Relaxed structures from a DFT study of these cases:
- a Si vacancy with added 2 H near the interface of HfSiO4 on Si(001)
- a Si vacancy near the interface of HfSiO4 on Si(001)

They can include metastable forms and reference structures, such as a clean host or a free molecule. Learned potentials proposed many of the starting structures, and made any amorphous part.

A periodic cell (H6Hf19O88Si122, charge -2), relaxed in r2SCAN:
235
Lattice="10.8885 0 0 0 10.8885 0 -1.2979 0.0441 32.6726" pbc="T T T"
O 9.259 1.426 0.134
O 1.221 3.938 0.057
O 3.6 6.813 0.06
Si 4.835 5.771 0.427
Si 5.636 10.244 0.429
Si 0.262 5.222 0.453
Si 8.119 2.497 0.634
Si 7.445 8.651 0.615
Si 10.361 0.343 0.687
Si 2.295 2.886 0.746
Si 2.559 7.923 0.718
Si 9.341 4.18 1.729
Si 6.491 1.236 1.76
Si 6.464 6.87 1.781
Si 3.852 9.531 1.839
Si 3.858 4.152 1.902
Si 9.2 9.568 1.88
Si 1.055 1.411 2.037
Si 1.114 6.726 2.056
Si 5.203 2.685 3.149
Si 7.9 5.488 3.084
Si 10.569 8.172 3.223
Si 2.479 10.885 3.225
Si 7.864 0.024 3.279
Si 10.594 2.844 3.285
Si 5.135 8.15 3.266
Si 2.517 5.43 3.385
Si 6.576 4.086 4.497
Si 3.817 1.384 4.576
Si 9.236 1.425 4.599
Si 9.201 6.815 4.566
Si 1.093 9.526 4.569
Si 6.506 9.526 4.616
Si 1.091 4.1 4.684
Si 3.836 6.835 4.691
Si 10.624 0.034 5.92
Si 5.231 5.436 5.938
Si 5.153 0.016 5.957
Si 2.453 2.709 5.984
Si 7.891 2.769 5.956
Si 10.587 5.486 5.963
Si 2.438 8.2 5.988
Si 7.87 8.164 5.964
Si 1.083 1.357 7.346
Si 6.529 1.381 7.293
Si 3.834 4.102 7.29
Si 9.25 4.114 7.343
Si 1.069 6.836 7.318
Si 9.257 9.549 7.277
Si 6.542 6.797 7.356
Si 3.795 9.563 7.356
Si 5.183 2.744 8.643
Si 2.457 5.467 8.642
Si 7.892 10.898 8.644
Si 2.436 0.022 8.736
Si -0.276 2.74 8.699
Si 7.903 5.454 8.736
Si -0.282 8.202 8.658
Si 5.162 8.176 8.7
Si 3.835 1.431 10.028
Si 9.222 1.361 10.036
Si 1.118 4.12 10.031
Si 6.546 9.55 10.045
Si 6.519 4.058 10.059
Si 3.784 6.812 10.054
Si 9.274 6.857 10.053
Si 1.055 9.521 10.067
Si 5.19 0.071 11.369
Si 7.856 2.678 11.44
Si 2.505 2.799 11.408
Si 5.146 5.423 11.389
Si -0.229 5.498 11.389
Si 2.414 8.162 11.432
Si 7.909 8.194 11.428
Si -0.326 10.885 11.403
Si 1.111 1.38 12.634
Si 9.296 4.077 12.659
Si 6.591 6.71 12.687
Si 3.783 9.626 12.656
Si 9.208 9.572 12.848
Si 6.5 1.332 12.884
Si 3.82 4.152 12.871
Si 1.097 6.802 12.861
H 4.659 8.876 13.581
H 5.761 7.44 13.684
Si -0.199 2.745 13.948
Si 2.433 0.057 14.014
Si 7.917 5.349 14.028
Si 5.155 2.747 14.247
Si -0.309 8.185 14.174
Si 2.537 5.563 14.294
Si 7.795 10.817 14.306
Si 9.319 1.444 15.273
Si 1.085 4.058 15.392
Si 9.074 6.839 15.419
Si 3.988 7.065 15.405
Si 1.179 9.559 15.427
Si 3.692 1.357 15.523
Si 6.598 4.1 15.568
Si 6.441 9.441 15.68
Si -0.498 5.305 16.549
Si -0.114 0.212 16.605
Si 5.602 5.936 16.658
Si 8.359 2.977 16.762
Si 2.8 8.467 16.788
Si 4.952 10.757 16.837
Si 2.025 2.462 16.867
Si 7.302 7.595 16.869
O 9.367 4.207 17.229
O 0.91 1.295 17.406
O 3.845 9.648 17.603
H 9.998 10.365 17.632
O 0.296 6.17 17.681
H 5.263 5.516 18.046
O 5.309 0.869 18.123
O 8.202 2.08 18.098
O 2.09 8.205 18.29
O 2.382 3.006 18.363
O 7.641 7.496 18.504
Hf 0.582 7.183 19.276
Si 4.752 1.021 19.614
O 3.121 0.661 19.661
O -0.331 0.478 19.844
O 9.908 8.574 19.774
Hf 3.181 9.414 19.768
Hf 8.82 1.754 19.933
Hf 1.493 2.099 19.92
O 9.801 5.897 20.025
O -0.149 3.264 20.14
O 4.127 7.752 20.161
O 7.511 0.404 20.305
O 5.064 2.459 20.265
O 4.296 5.064 20.266
O 1.905 6.262 20.342
Hf 8.244 7.302 20.333
O 1.27 9.264 20.321
O 8.298 3.657 20.48
Si -0.233 9.863 20.492
O 5.19 10.553 20.467
Si 9.699 4.401 20.726
Si 3.471 6.38 20.756
Si 4.191 3.631 21.006
O 2.656 3.173 21.08
O 7.582 8.994 21.26
Si 6.608 10.372 21.414
O 7.031 6.237 21.665
O 1.354 0.97 21.902
O 9.31 1.681 22.127
O 3.151 9.771 22.069
O -0.638 9.915 22.06
O 9.954 4.736 22.305
O 3.568 6.556 22.347
O 9.273 7.37 22.385
O 4.857 3.903 22.503
O 5.721 9.245 22.598
Si 2.641 0.302 22.703
O 6.893 0.556 22.652
O 3.809 1.363 22.931
Si 7.982 1.668 23.121
Si 9.635 6.031 23.235
Hf 7.315 8.01 23.171
Hf -0.206 0.416 23.289
Hf 6.518 5.07 23.294
Hf 4.084 8.217 23.275
O 7.248 3.085 23.382
O 5.711 6.966 23.881
O 2.034 8 24.02
O 8.225 5.86 24.063
O 1.831 10.912 24.104
Hf 4.603 2.673 24.174
O 0.012 6.169 24.216
O 8.865 0.995 24.36
O 7.817 9.118 24.676
Si 1.316 6.82 24.889
O -0.252 10.026 24.95
O 5.673 1.277 25.022
O 5.615 4.393 25.185
O 2.428 5.676 25.225
O 3.949 9.196 25.158
O 3.036 3.123 25.316
Hf 1.716 9.44 25.693
Hf 8.842 10.316 25.773
Si 2.537 4.386 26.195
O 0.947 7.686 26.21
Si 5.899 1.081 26.582
Si 4.514 9.249 26.678
O 7.436 0.668 26.931
O 1.078 4.255 26.928
O -1.059 1.18 26.955
O 5.644 8.147 27.055
O 5.055 10.707 27.087
Hf 5.711 4.408 27.192
O 1.212 10.63 27.213
O 5.616 2.478 27.311
O 3.588 4.606 27.447
O 8.985 9.184 27.405
O 3.161 9.082 27.535
O 7.633 4.699 27.728
Si 0.207 0.768 27.813
O 1.129 2.006 28.401
O 5.2 6.129 28.644
Si 5.804 7.639 28.611
Hf 8.41 1.082 28.674
Hf 0.605 4.086 28.772
O 9.576 3.199 28.89
Si 8.479 8.886 28.898
Si 8.65 4.589 28.979
O -0.92 5.603 29.05
O 7.391 7.671 28.982
O 3.535 0.837 29.06
O -0.585 0.285 29.18
O 7.844 10.255 29.477
Si 2.308 1.687 29.58
O 5.249 3.789 29.559
O 1.624 5.709 29.633
O 4.918 8.551 29.588
Hf 3.356 9.761 29.644
Hf 3.689 5.034 29.689
O 7.183 2.067 29.786
O -1.082 8.496 29.816
O 2.41 3.3 29.891
O 1.622 8.766 29.923
O 7.727 4.547 30.323
Si 6.555 3.391 30.43
Hf 0.183 7.007 30.392
O 1.573 0.669 30.616
Hf 0.201 10.092 30.738
O 3.861 10.255 31.548
O 3.981 5.384 31.579
O -0.943 6.09 31.714
H 6.576 8.294 31.919
O 6.127 3.187 31.966
O -1.039 10.782 32.04
O 0.406 8.415 32.053
H 1.707 2.231 32.327

A periodic cell (H6Hf19O88Si122, charge -2), relaxed in r2SCAN:
235
Lattice="10.8885 0 0 0 10.8885 0 -1.2979 0.0441 32.6726" pbc="T T T"
O 9.256 1.433 0.13
O 1.219 3.944 0.053
O 3.595 6.821 0.054
Si 4.83 5.779 0.431
Si 5.636 10.252 0.434
Si 0.26 5.226 0.456
Si 8.115 2.503 0.634
Si 7.442 8.658 0.616
Si 10.358 0.351 0.688
Si 2.293 2.892 0.745
Si 2.556 7.929 0.72
Si 9.338 4.185 1.731
Si 6.491 1.242 1.763
Si 6.462 6.877 1.782
Si 3.849 9.539 1.838
Si 3.855 4.157 1.903
Si 9.199 9.573 1.88
Si 1.054 1.417 2.037
Si 1.113 6.73 2.058
Si 7.899 5.495 3.086
Si 5.203 2.691 3.151
Si 10.57 8.178 3.224
Si 2.479 10.892 3.228
Si 7.866 0.029 3.28
Si 10.593 2.849 3.287
Si 5.132 8.158 3.263
Si 2.516 5.434 3.387
Si 6.577 4.091 4.498
Si 3.819 1.389 4.58
Si 9.239 1.428 4.602
Si 9.202 6.821 4.567
Si 1.095 9.529 4.572
Si 6.504 9.533 4.613
Si 1.091 4.103 4.687
Si 3.838 6.839 4.688
Si 10.627 0.037 5.923
Si 5.232 5.441 5.937
Si 5.156 0.021 5.963
Si 2.457 2.714 5.99
Si 7.892 2.771 5.957
Si 10.59 5.492 5.965
Si 2.444 8.203 5.989
Si 7.868 8.171 5.962
Si 1.094 1.353 7.35
Si 6.534 1.387 7.299
Si 3.842 4.108 7.294
Si 9.254 4.115 7.341
Si 1.075 6.838 7.32
Si 9.256 9.55 7.274
Si 6.545 6.801 7.355
Si 3.803 9.562 7.36
Si 2.471 5.478 8.648
Si 7.893 10.895 8.647
Si 2.443 0.016 8.744
Si -0.27 2.739 8.694
Si 5.182 2.745 8.653
Si 7.905 5.457 8.732
Si -0.274 8.211 8.652
Si 5.172 8.177 8.707
Si 3.86 1.404 10.039
Si 9.227 1.362 10.033
Si 1.13 4.117 10.022
Si 9.285 6.858 10.038
Si 6.518 4.072 10.063
Si 3.777 6.838 10.069
Si 1.069 9.506 10.074
Si 6.544 9.559 10.056
Si 7.855 2.679 11.428
Si 2.511 2.774 11.387
Si -0.214 5.501 11.371
Si 5.149 5.451 11.399
Si 7.924 8.193 11.414
Si -0.309 10.884 11.391
Si 5.144 10.889 11.416
Si 2.485 8.241 11.473
Si 1.162 1.33 12.64
Si 9.326 4.059 12.636
Si 6.624 6.712 12.698
Si 6.495 1.317 12.849
Si 3.837 4.119 12.841
Si 1.113 6.829 12.817
Si 4.021 9.412 12.829
Si 9.227 9.566 12.835
H 5.936 7.534 13.721
Si -0.181 2.701 13.92
Si 2.552 10.867 13.937
Si 7.954 5.332 14.015
Si 5.165 2.726 14.235
Si 2.459 5.465 14.225
Si -0.289 8.181 14.171
Si 7.808 10.829 14.274
H 4.21 7.852 14.456
Si 9.325 1.437 15.277
Si 1.046 4.023 15.402
Si 9.08 6.845 15.415
Si 1.203 9.602 15.381
Si 3.689 1.342 15.5
Si 6.62 4.08 15.539
Si 3.827 6.878 15.561
Si 6.454 9.489 15.685
Si -0.097 0.211 16.599
Si -0.51 5.308 16.556
Si 5.668 5.927 16.641
Si 8.364 2.972 16.762
Si 2.763 8.551 16.819
Si 4.96 10.788 16.837
Si 2.039 2.447 16.864
Si 7.312 7.635 16.859
O 9.36 4.209 17.242
O 0.917 1.291 17.417
O 3.846 9.668 17.613
H 10.037 10.329 17.618
O 0.317 6.16 17.679
H 5.25 5.523 18.012
O 5.303 0.89 18.135
O 8.202 2.072 18.096
O 2.065 8.223 18.286
O 2.392 3.004 18.358
O 7.63 7.497 18.499
Hf 0.566 7.18 19.281
Si 4.747 1.03 19.623
O 3.116 0.667 19.669
O -0.34 0.476 19.841
O 9.899 8.575 19.773
Hf 3.176 9.427 19.803
Hf 8.813 1.752 19.933
Hf 1.488 2.105 19.915
O 9.794 5.9 20.017
O -0.152 3.269 20.134
O 4.123 7.753 20.138
O 7.501 0.406 20.306
O 5.06 2.465 20.28
O 4.294 5.067 20.264
O 1.905 6.269 20.334
Hf 8.23 7.304 20.332
O 1.26 9.26 20.33
O 8.293 3.658 20.471
Si -0.243 9.863 20.494
O 5.181 10.556 20.472
Si 9.692 4.402 20.719
Si 3.471 6.386 20.749
Si 4.184 3.638 21.013
O 2.647 3.182 21.077
O 7.573 8.996 21.26
Si 6.601 10.376 21.419
O 7.022 6.238 21.663
O 1.348 0.972 21.898
O 9.306 1.683 22.122
O 3.147 9.777 22.065
O -0.649 9.919 22.061
O 9.945 4.74 22.298
O 3.567 6.57 22.337
O 9.267 7.373 22.375
O 4.844 3.912 22.511
O 5.715 9.25 22.601
Si 2.635 0.31 22.703
O 6.889 0.562 22.654
O 3.803 1.371 22.93
Si 7.981 1.674 23.119
Si 9.631 6.037 23.228
Hf 7.313 8.013 23.174
Hf -0.211 0.418 23.29
Hf 6.514 5.069 23.3
Hf 4.085 8.22 23.287
O 7.255 3.097 23.374
O 5.706 6.972 23.885
O 2.035 8.005 24.019
O 8.222 5.873 24.059
O 1.827 10.915 24.102
Hf 4.584 2.683 24.184
O 0.011 6.177 24.205
O 8.864 1.003 24.358
O 7.817 9.127 24.67
Si 1.312 6.826 24.885
O -0.257 10.033 24.949
O 5.666 1.29 25.02
O 5.608 4.396 25.183
O 2.421 5.68 25.221
O 3.947 9.206 25.158
O 3.018 3.127 25.32
Hf 1.715 9.445 25.699
Hf 8.839 10.324 25.776
Si 2.525 4.395 26.199
O 0.938 7.691 26.205
Si 5.894 1.09 26.581
Si 4.509 9.258 26.68
O 7.431 0.677 26.928
O 1.067 4.268 26.931
O -1.065 1.186 26.953
O 5.639 8.155 27.053
O 5.051 10.716 27.083
Hf 5.704 4.416 27.199
O 1.205 10.641 27.208
O 5.606 2.486 27.308
O 3.581 4.615 27.445
O 8.979 9.188 27.403
O 3.151 9.092 27.529
O 7.626 4.705 27.728
Si 0.202 0.777 27.814
O 1.123 2.015 28.4
O 5.193 6.138 28.643
Si 5.799 7.647 28.61
Hf 8.405 1.09 28.675
Hf 0.598 4.095 28.777
O 9.569 3.204 28.889
Si 8.475 8.892 28.898
Si 8.644 4.596 28.979
O -0.926 5.609 29.05
O 7.385 7.678 28.98
O 3.531 0.847 29.055
O -0.59 0.293 29.179
O 7.838 10.261 29.473
Si 2.305 1.695 29.577
O 5.244 3.8 29.553
O 1.618 5.716 29.635
O 4.912 8.563 29.582
Hf 3.682 5.043 29.695
Hf 3.352 9.775 29.655
O 7.174 2.075 29.78
O -1.086 8.503 29.815
O 2.406 3.308 29.89
O 1.621 8.775 29.924
O 7.72 4.553 30.322
Si 6.548 3.398 30.43
Hf 0.179 7.015 30.401
O 1.573 0.672 30.61
Hf 0.196 10.099 30.741
O 3.861 10.266 31.548
O 3.976 5.391 31.581
O -0.948 6.095 31.715
H 6.572 8.304 31.918
O 6.121 3.191 31.964
O -1.043 10.792 32.037
O 0.4 8.422 32.052
H 1.703 2.238 32.325

A periodic cell (H6Hf19O88Si122, charge -1, net moment 1 μB), relaxed in r2SCAN:
235
Lattice="10.8885 0 0 0 10.8885 0 -1.2979 0.0441 32.6726" pbc="T T T"
O 1.223 3.938 0.048
O 9.256 1.428 0.127
O 3.6 6.813 0.056
Si 4.835 5.772 0.432
Si 5.641 10.246 0.435
Si 0.263 5.219 0.452
Si 8.116 2.498 0.629
Si 7.447 8.649 0.611
Si 10.36 0.347 0.683
Si 2.295 2.884 0.738
Si 2.561 7.923 0.717
Si 9.342 4.178 1.725
Si 6.495 1.235 1.76
Si 6.467 6.87 1.78
Si 3.856 9.528 1.839
Si 3.859 4.147 1.897
Si 9.204 9.566 1.873
Si 1.057 1.41 2.032
Si 1.118 6.722 2.054
Si 5.206 2.683 3.146
Si 7.903 5.487 3.08
Si 10.573 8.17 3.216
Si 2.483 10.883 3.22
Si 7.871 0.021 3.274
Si 10.596 2.841 3.281
Si 5.14 8.148 3.264
Si 2.52 5.425 3.38
Si 6.581 4.083 4.492
Si 3.823 1.378 4.57
Si 9.243 1.42 4.595
Si 9.206 6.812 4.559
Si 1.1 9.52 4.562
Si 6.514 9.524 4.609
Si 1.095 4.095 4.679
Si 3.842 6.826 4.685
Si 10.633 0.028 5.912
Si 7.896 2.765 5.948
Si 5.236 5.427 5.934
Si 5.163 0.013 5.952
Si 2.46 2.702 5.977
Si 10.591 5.483 5.955
Si 2.445 8.192 5.979
Si 7.877 8.162 5.958
Si 1.095 1.347 7.338
Si 6.539 1.381 7.289
Si 3.842 4.087 7.286
Si 9.256 4.109 7.334
Si 1.075 6.828 7.31
Si 6.548 6.793 7.346
Si 9.269 9.545 7.269
Si 3.808 9.552 7.343
Si 5.192 2.736 8.649
Si 2.464 5.456 8.629
Si 7.907 10.896 8.632
Si -0.267 2.732 8.685
Si 7.909 5.451 8.724
Si -0.273 8.195 8.652
Si 5.173 8.17 8.694
Si 2.45 10.896 8.724
Si 3.857 1.393 10.027
Si 9.237 1.359 10.029
Si 1.128 4.105 10.018
Si 3.788 6.795 10.036
Si 9.272 6.856 10.041
Si 6.572 9.546 10.028
Si 6.518 4.076 10.056
Si 1.081 9.503 10.056
Si 7.862 2.69 11.416
Si 2.522 2.77 11.382
Si -0.233 5.487 11.363
Si 5.185 5.479 11.404
Si 2.468 8.172 11.43
Si 7.879 8.158 11.427
Si -0.295 10.874 11.381
Si 5.186 10.888 11.384
Si 1.164 1.332 12.63
Si 9.261 4.116 12.654
Si 3.998 9.398 12.725
Si 6.496 1.336 12.839
Si 3.855 4.127 12.818
Si 1.098 6.804 12.813
Si 6.397 6.929 12.775
Si 9.235 9.54 12.798
Si -0.197 2.733 13.906
Si 2.564 10.837 13.945
Si 7.822 5.455 13.975
Si 5.17 2.742 14.233
Si 2.455 5.441 14.21
Si -0.294 8.17 14.159
Si 7.883 10.88 14.221
H 4.255 7.769 14.554
H 5.676 8.987 14.871
Si 9.349 1.463 15.286
Si 1.052 4.009 15.411
Si 9.097 6.812 15.4
Si 1.193 9.582 15.37
Si 3.685 1.351 15.483
Si 6.629 4.101 15.535
Si 3.769 6.827 15.615
Si 6.633 9.615 15.836
Si -0.096 0.198 16.587
Si -0.495 5.298 16.566
Si 5.648 5.916 16.658
Si 8.367 2.983 16.774
Si 2.725 8.545 16.841
Si 2.032 2.429 16.874
Si 7.355 7.565 16.872
Si 4.918 10.831 16.877
O 9.372 4.208 17.262
O 0.921 1.263 17.401
O 3.857 9.656 17.561
H 10.021 10.312 17.594
O 0.317 6.188 17.668
O 8.195 2.057 18.087
H 5.292 5.568 18.059
O 5.307 0.9 18.156
O 2.034 8.274 18.311
O 2.388 2.981 18.363
O 7.646 7.505 18.498
Hf 0.555 7.177 19.299
O 3.119 0.659 19.667
Si 4.747 1.029 19.652
O -0.336 0.462 19.841
O 9.892 8.575 19.778
Hf 8.815 1.738 19.937
Hf 3.16 9.429 19.871
Hf 1.491 2.108 19.951
O 9.795 5.894 20.015
O -0.146 3.269 20.138
O 4.128 7.753 20.103
O 7.498 0.394 20.301
O 5.063 2.464 20.295
O 4.307 5.064 20.264
O 1.92 6.265 20.313
Hf 8.226 7.294 20.358
O 1.248 9.233 20.385
O 8.295 3.649 20.451
Si -0.253 9.856 20.516
O 5.182 10.553 20.485
Si 9.688 4.395 20.72
Si 3.485 6.388 20.736
Si 4.194 3.643 21.03
O 2.654 3.191 21.089
O 7.573 8.991 21.267
Si 6.605 10.371 21.435
O 7.024 6.231 21.665
O 1.356 0.966 21.897
O 9.31 1.682 22.11
O 3.154 9.778 22.068
O -0.669 9.924 22.076
O 9.933 4.735 22.298
O 3.58 6.587 22.32
O 9.272 7.368 22.36
O 4.849 3.915 22.526
O 5.72 9.253 22.611
Si 2.641 0.312 22.716
O 6.896 0.572 22.653
O 3.807 1.374 22.927
Si 7.994 1.68 23.118
Si 9.636 6.038 23.227
Hf 7.321 8.012 23.193
Hf -0.207 0.416 23.309
Hf 6.522 5.058 23.324
Hf 4.101 8.212 23.312
O 7.287 3.111 23.369
O 5.711 6.973 23.897
O 2.051 8.003 24.024
O 8.226 5.896 24.063
O 1.831 10.915 24.108
Hf 4.567 2.687 24.205
O 0.022 6.181 24.189
O 8.877 1.011 24.355
O 7.822 9.142 24.668
Si 1.319 6.825 24.885
O 5.661 1.295 25.02
O -0.253 10.035 24.955
O 5.609 4.391 25.182
O 2.422 5.675 25.219
O 3.956 9.216 25.162
O 3 3.122 25.333
Hf 1.726 9.441 25.717
Hf 8.844 10.332 25.79
Si 2.516 4.397 26.209
O 0.939 7.688 26.203
Si 5.896 1.093 26.583
Si 4.516 9.261 26.686
O 7.436 0.691 26.925
O 1.058 4.278 26.937
O -1.062 1.185 26.953
O 5.64 8.151 27.054
O 5.063 10.715 27.089
Hf 5.702 4.419 27.215
O 1.202 10.637 27.216
O 5.597 2.489 27.305
O 3.577 4.618 27.448
O 8.976 9.186 27.403
O 3.15 9.096 27.522
O 7.624 4.704 27.733
Si 0.203 0.779 27.819
O 1.128 2.017 28.397
O 5.19 6.139 28.646
Si 5.798 7.647 28.613
Hf 8.405 1.095 28.681
Hf 0.596 4.095 28.785
O 9.566 3.203 28.894
Si 8.473 8.893 28.901
Si 8.643 4.595 28.985
O 7.384 7.678 28.984
O 3.539 0.849 29.051
O -0.927 5.608 29.053
O -0.59 0.299 29.183
O 5.246 3.804 29.546
O 7.837 10.264 29.471
Si 2.311 1.696 29.574
O 1.617 5.716 29.64
O 4.909 8.567 29.578
Hf 3.678 5.045 29.7
Hf 3.351 9.78 29.661
O 7.168 2.076 29.779
O -1.085 8.506 29.815
O 2.407 3.308 29.893
O 1.622 8.773 29.922
O 7.718 4.553 30.327
Si 6.544 3.399 30.43
Hf 0.177 7.015 30.4
O 1.582 0.665 30.602
Hf 0.199 10.097 30.738
O 3.984 5.385 31.583
O 3.862 10.264 31.552
O -0.948 6.093 31.716
H 6.575 8.294 31.913
O 6.115 3.188 31.964
O -1.039 10.79 32.035
O 0.405 8.42 32.053
H 1.704 2.226 32.319

A periodic cell (H6Hf19O88Si122, charge +1, net moment 1 μB), relaxed in r2SCAN:
235
Lattice="10.8885 0 0 0 10.8885 0 -1.2979 0.0441 32.6726" pbc="T T T"
O 9.246 1.439 0.135
O 1.21 3.947 0.052
O 3.6 6.826 0.071
Si 0.255 5.233 0.438
Si 4.832 5.782 0.423
Si 5.632 10.256 0.428
Si 8.105 2.512 0.621
Si 7.439 8.66 0.6
Si 10.352 0.358 0.676
Si 2.286 2.893 0.728
Si 2.554 7.935 0.711
Si 9.334 4.193 1.712
Si 6.484 1.246 1.751
Si 6.459 6.885 1.774
Si 3.848 9.542 1.834
Si 3.849 4.159 1.886
Si 9.192 9.577 1.864
Si 1.046 1.424 2.027
Si 1.109 6.734 2.045
Si 5.195 2.693 3.131
Si 7.895 5.5 3.066
Si 2.472 0.007 3.208
Si 10.563 8.182 3.201
Si 7.859 0.032 3.261
Si 10.584 2.858 3.268
Si 5.13 8.164 3.256
Si 2.511 5.436 3.367
Si 6.569 4.097 4.471
Si 9.196 6.826 4.543
Si 1.087 9.535 4.545
Si 3.811 1.393 4.556
Si 9.231 1.434 4.575
Si 6.504 9.54 4.601
Si 1.085 4.109 4.664
Si 3.829 6.841 4.67
Si 5.148 0.031 5.938
Si 10.62 0.044 5.89
Si 7.883 2.778 5.927
Si 5.225 5.443 5.91
Si 10.579 5.497 5.938
Si 7.87 8.175 5.942
Si 2.445 2.715 5.959
Si 2.428 8.207 5.962
Si 9.259 9.563 7.248
Si 1.077 1.362 7.316
Si 6.529 1.399 7.271
Si 3.825 4.112 7.257
Si 9.247 4.116 7.31
Si 1.058 6.841 7.295
Si 6.537 6.804 7.321
Si 3.79 9.569 7.32
Si 7.898 0.027 8.612
Si 5.169 2.765 8.617
Si 2.443 5.465 8.611
Si -0.286 8.22 8.636
Si 2.431 0.022 8.697
Si -0.282 2.744 8.67
Si 7.897 5.461 8.701
Si 5.16 8.181 8.66
Si 3.824 1.434 9.978
Si 9.229 1.367 10.013
Si 1.112 4.113 10.003
Si 6.536 4.066 10.033
Si 3.773 6.82 10
Si 9.28 6.839 10.013
Si 1.067 9.523 10.04
Si 6.543 9.563 9.986
Si 5.198 0.09 11.307
Si 7.856 2.687 11.42
Si 2.498 2.78 11.372
Si 5.095 5.431 11.371
Si -0.233 5.495 11.367
Si 2.423 8.152 11.405
Si 7.911 8.232 11.39
Si -0.309 10.887 11.372
Si 6.711 6.599 12.519
Si 1.123 1.364 12.62
Si 9.275 4.099 12.637
Si 3.834 9.613 12.587
Si 6.489 1.338 12.84
Si 3.826 4.098 12.843
Si 1.098 6.791 12.83
Si 9.256 9.549 12.813
H 4.84 8.834 13.374
Si -0.213 2.735 13.942
Si 2.478 0.024 14.008
Si 7.883 5.373 14.093
Si 5.163 2.726 14.238
Si 2.465 5.443 14.233
Si -0.293 8.158 14.16
Si 7.844 10.837 14.209
H 4.511 7.649 14.668
Si 9.324 1.421 15.278
Si 1.062 4.005 15.431
Si 9.118 6.823 15.441
Si 1.187 9.541 15.389
Si 3.696 1.357 15.512
Si 6.61 4.035 15.59
Si 3.82 6.78 15.661
Si 6.746 9.642 15.945
Si -0.119 0.157 16.585
Si -0.479 5.287 16.6
Si 5.655 5.838 16.747
Si 8.382 2.934 16.8
Si 2.022 2.41 16.902
Si 7.345 7.525 16.901
Si 2.75 8.529 16.864
Si 4.932 10.8 16.872
O 9.367 4.187 17.24
O 0.904 1.238 17.332
O 3.879 9.634 17.52
H 9.998 10.292 17.603
O 0.333 6.179 17.679
O 5.308 0.872 18.146
O 8.221 2.011 18.098
H 5.336 5.462 18.145
O 2.041 8.256 18.306
O 2.359 2.949 18.384
O 7.636 7.487 18.509
Hf 0.565 7.17 19.334
O 3.122 0.641 19.658
Si 4.752 1.012 19.652
O -0.32 0.443 19.848
O 9.893 8.565 19.784
Hf 8.828 1.71 19.977
Hf 1.505 2.106 20.035
O 9.806 5.882 20.017
Hf 3.173 9.425 19.967
O 4.143 7.739 20.077
O -0.128 3.262 20.162
O 7.493 0.38 20.311
O 5.067 2.453 20.278
O 4.328 5.052 20.264
O 1.942 6.254 20.318
O 8.308 3.632 20.438
Hf 8.228 7.279 20.395
O 1.246 9.192 20.397
Si -0.251 9.838 20.534
O 5.181 10.541 20.495
Si 9.694 4.385 20.732
Si 3.511 6.379 20.738
Si 4.228 3.637 21.044
O 2.682 3.197 21.123
O 7.579 8.982 21.284
Si 6.606 10.359 21.46
O 7.033 6.218 21.674
O 1.373 0.952 21.912
O 9.318 1.664 22.113
O 3.156 9.769 22.087
O -0.658 9.913 22.091
O 9.927 4.726 22.308
O 3.608 6.592 22.316
O 9.284 7.358 22.356
O 4.883 3.9 22.532
O 5.722 9.243 22.623
Si 2.654 0.306 22.75
O 6.901 0.57 22.666
O 3.822 1.365 22.931
Si 8.007 1.67 23.134
Si 9.649 6.034 23.236
Hf 7.336 8.004 23.218
Hf -0.199 0.396 23.342
O 7.328 3.114 23.378
Hf 6.544 5.037 23.357
Hf 4.126 8.188 23.358
O 5.725 6.965 23.924
O 2.073 7.998 24.039
O 8.24 5.913 24.075
O 1.837 10.912 24.132
Hf 4.559 2.687 24.226
O 0.041 6.181 24.184
O 8.894 1.001 24.363
O 7.825 9.151 24.672
Si 1.335 6.818 24.893
O 5.663 1.301 25.028
O -0.248 10.02 24.972
O 5.612 4.383 25.183
O 2.439 5.666 25.217
O 3.966 9.223 25.18
O 2.993 3.111 25.347
Hf 1.734 9.429 25.747
Hf 8.849 10.326 25.815
Si 2.514 4.394 26.218
O 0.952 7.673 26.215
Si 5.9 1.099 26.593
Si 4.527 9.271 26.703
O 7.439 0.689 26.928
O 1.052 4.288 26.937
O -1.062 1.181 26.953
O 5.65 8.165 27.072
O 5.059 10.729 27.103
Hf 5.703 4.426 27.229
O 1.192 10.62 27.243
O 5.611 2.497 27.312
O 8.967 9.172 27.413
O 3.575 4.615 27.456
O 3.154 9.098 27.531
O 7.62 4.722 27.741
Si 0.2 0.783 27.826
O 1.129 2.023 28.392
Si 5.794 7.655 28.632
Hf 8.399 1.109 28.687
O 5.18 6.149 28.651
Hf 0.592 4.1 28.783
O 9.562 3.215 28.893
Si 8.462 8.898 28.915
Si 8.641 4.61 28.991
O 7.376 7.683 29.015
O 3.538 0.853 29.054
O -0.928 5.621 29.059
O -0.599 0.318 29.193
O 5.245 3.815 29.544
O 7.832 10.277 29.474
Si 2.31 1.703 29.572
O 1.615 5.723 29.64
O 4.898 8.573 29.594
Hf 3.67 5.052 29.695
Hf 3.341 9.786 29.655
O 7.166 2.083 29.795
O -1.091 8.52 29.824
O 2.403 3.314 29.895
O 1.61 8.775 29.923
O 7.718 4.564 30.335
Si 6.542 3.413 30.43
Hf 0.174 7.026 30.384
O 1.579 0.671 30.601
Hf 0.194 10.106 30.733
O 3.982 5.392 31.586
O 3.848 10.276 31.556
O -0.954 6.112 31.715
H 6.569 8.299 31.907
O 6.104 3.207 31.966
O -1.039 10.798 32.043
O 0.401 8.432 32.057
H 1.695 2.228 32.316
